Computed values

Formula & Symmetry & Functional & one-dimensional r.m.s. amplitude of vibration of lithium atoms at 298 K [angstrom] & one-dimensional r.m.s. amplitude of vibration of uranium atoms at 298 K [angstrom] & one-dimensional r.m.s. amplitude of vibration of oxygen atoms at 298 K [angstrom] \\
\hline
tetragonal ULi$_4$O$_5$ & I4/m & r²SCAN & 0.128 & 0.059 & 0.092 \\